Simulation summary

According to r2SCAN+rVV10, a surface Y atom (bonded to 5 O, and to O of the adsorbate; 1.0 Å below the adsorbate-free surface's top heavy atom) beside intact adsorbed MoO2Cl2 on bare bixbyite Y2O3(111) (coverage 0.52 per nm²) (remark: partly dissociated, with a bond stretched by over 18%; at best metastable, as a reacted form is lower) has a shortest Y–O bond of 2.14 angstrom, a largest bond length d(Y–O) of 2.51 angstrom and a length of the Y-O bond to the adsorbed species of 2.38 angstrom.